First-principles data

At the r²SCAN level, a scandium-for-erbium substitution (Sc_Er) in elpasolite Cl6Cs2ErNa (substituted fraction x = 1/4) (remark: doubtful: the cells may be in different spin or electronic states, so their differences needn't come from the stated change) shows a substitution energy of -0.95 eV. At the PBEsol level, an indium-for-germanium substitution (In_Ge) (next to 4 Cu and 4 V) in ZrVCu2Ge4 (zirconium vanadium copper germanide) (P4mm, No. 99) (substituted fraction x = 1/16) shows a substitution energy of 0.71 eV. According to HSE06, an aluminum-for-arsenic substitution (Al_As) in As2P3Ta5 (P-6m2, No. 187) (substituted fraction x = 1/6) has a substitution energy of 3.08 eV. At the HSE06 level, an oxygen-for-fluorine substitution (O_F) in Rb2CaZnF6 (rubidium calcium zinc fluoride) (Fm-3m, No. 225) (substituted fraction x = 1/24) (remark: doubtful: it includes the strain energy of another functional's geometry) shows a substitution energy of 4.06 eV. At the HSE06 level, a lead-for-indium substitution (Pb_In) in Hf5In2 intermetallic (P-1, No. 2) (substituted fraction x = 1/8) (remark: doubtful: it includes the strain energy of another functional's geometry) shows a substitution energy of 0.28 eV. According to r2SCAN+rVV10, Cd substituting for In (site 2 of 4) in Ni6CuIn5 (P-6m2) (1 in 15) has a substitution energy of 0.52 eV. At the PBEsol level, a germanium-for-silicon substitution (Ge_Si) (site 8 of 10) in SnSi5 (tin silicide) (P1, No. 1) (substituted fraction x = 1/30) shows a substitution energy of 0.00 eV. According to LDA, Pb substituting for Ga in CoGaSn (F-43m) (1 in 8) (remark: doubtful: it includes the strain energy of another functional's geometry) has a substitution energy of 1.22 eV. At the PBEsol level, Cd substituting for In in InNbO4 (P2/c) (1 in 4) shows a substitution energy of 3.06 eV. According to r2SCAN+SOC, a platinum-for-palladium substitution (Pt_Pd) (site 2 of 3) in Y2Pd4GaSn3 intermetallic (C222, No. 21) (substituted fraction x = 1/12) (remark: doubtful: it includes the strain energy of another functional's geometry) has a substitution energy of -0.10 eV. According to r2SCAN+SOC, Sr substituting for Ba (5-fold site) in Ba5Al5Si (P-6m2) (1 in 15) (remark: doubtful: it includes the strain energy of another functional's geometry) has a substitution energy of -0.02 eV. According to PBEsol, a palladium-for-ruthenium substitution (Pd_Ru) in Ru2Co intermetallic (P-3m1, No. 164) (substituted fraction x = 1/18) (remark: doubtful) has a substitution energy of 0.06 eV. At the PBEsol level, Na substituting for Ge in Hf3Ge2 (P4/mbm) (1 in 12) shows a substitution energy of 4.81 eV. According to HSE06, a platinum-for-tantalum substitution (Pt_Ta) in 1T-S2Ta (P-3m1, No. 164) (substituted fraction x = 1/9) (remark: doubtful: it includes the strain energy of another functional's geometry) has a substitution energy of 2.70 eV. According to SCAN+rVV10, a substitutional lithium atom (Li_B) (6-fold site) in α-B (substituted fraction x = 1/48) (remark: doubtful: it includes the strain energy of another functional's geometry) has a substitution energy of 4.05 eV. At the r2SCAN+D3(BJ)-ATM level, a mercury-for-aluminum substitution (Hg_Al) in 3R-AlCuO2 (substituted fraction x = 1/7) (remark: doubtful: it includes the strain energy of another functional's geometry) shows a substitution energy of 9.37 eV. At the PBEsol level, an indium-for-gold substitution (In_Au) in YNiAu intermetallic (P2_1/c, No. 14) (substituted fraction x = 1/8) shows a substitution energy of 0.39 eV. At the HSE06 level, a rhodium-for-iridium substitution (Rh_Ir) (next to 6 Ga and 7 Ir) in Ir2Ga intermetallic (P2/m, No. 10) (substituted fraction x = 1/16) shows a substitution energy of -0.54 eV. According to r²SCAN, V substituting for Ti in TiNi2ZnAl4 (I4/mmm) (1 in 4) has a substitution energy of 0.53 eV. At the MS-B86bl level, Al substituting for Ru in L12 NbRu3 (Pm-3m) (1 in 24) (remark: doubtful: it includes the strain energy of another functional's geometry) shows a substitution energy of -1.02 eV. According to TM, a cadmium-for-zinc substitution (Cd_Zn) in PdZnF6 (palladium zinc fluoride) (R-3, No. 148) (substituted fraction x = 1/4) (remark: doubtful: it includes the strain energy of another functional's geometry) has a substitution energy of 0.42 eV. According to HSE06, an iron-for-indium substitution (Fe_In) in InGaZnO4 (indium gallium zinc oxide) (R3m, No. 160) (substituted fraction x = 1/4) has a substitution energy of 0.17 eV. According to PBEsol, a zirconium-for-tungsten substitution (Zr_W) in TiTa6W intermetallic (Pm-3, No. 200) (substituted fraction x = 1/4) has a substitution energy of 0.58 eV. At the AM05 level, an antimony-for-lead substitution (Sb_Pb) in CaPb4S5 (calcium lead sulfide) (I4/m, No. 87) (substituted fraction x = 1/12) (remark: doubtful: it includes the strain energy of another functional's geometry) shows a substitution energy of 1.53 eV.